DFT results

Crystal, System, Method, Remark, Result
"aqueous GeH2(SiH3)-SiH3 + F⁻ reaction (Ge–Si cleavage, SiGe cluster model)", "without additional explicit water molecules, etchant 1 mol L⁻¹, direct path (no adduct)", ωB97M-V/SMD//B3LYP-D4, "this method missed its lab check; no saddle was found, so a constrained structure stands in for it; with so few waters the separated reactants lie too high, so the etchant seems too reactive", electronic energy of the transition state relative to the separated reactants (Ge-F forms and Ge-Si breaks) 79.9 kJ/mol
the aqueous cleavage of the Sn-N bond of SnF3-NHSn(OH)3 (a cluster model of the oxidised surface of a nitride of Sn) by OH⁻, "3 further explicit waters, etchant at 1 mol/L, hydrolysis", ωB97M-V/SMD//B3LYP-D4, "this method missed its lab check; no saddle was found, so a constrained structure stands in for it; includes the metal's uptake of water; the metal may hold too few waters; forms with a further bridge, which can be much lower, were left out", electronic barrier to Sn–N bond scission measured from the separated reactants -253.9 kJ/mol
hydrolytic cleavage of the vanadium–oxygen bond of the V2O5 model compound VO(OH)2-OVO(OH)2 by H2O in an aqueous medium, "microsolvated by 3 additional waters, hydrolysis in pure water", ωB97M-V/SMD//B3LYP-D4, "this method missed its lab check; includes the metal's uptake of water; the metal may hold too few waters; forms with a further bridge, which can be much lower, were left out", electronic barrier to V–O bond scission measured from the separated reactants -27.9 kJ/mol